Calculated properties

## NaNbO2(OH)2 [Pc]
an optimally tuned hybrid with spin-orbit coupling results
calculated E_g: 5.91 eV

## Be2Ir3Lu [#191]
r2SCAN results
magnetic moment per atom: 0.00 μB/atom